Simulation summary

BI3 (space group P63/m), at 8 GPa by LDA -> cell volume per atom 25.8 Å^3/atom